[HSE06] Mg2IrAl3 (P63/mmc), neutral Al antisite on the Mg site, 36-atom cell: density of states N(E) averaged over approximately EF ± 0.4 eV = 0.322 states/eV per atom
[rev-vdW-DF2] D022 VAl3 (I4/mmm), Ge substituting for V, 1 in 9: density of states N(E) averaged over approximately EF ± 0.4 eV = 0.462 states/eV per atom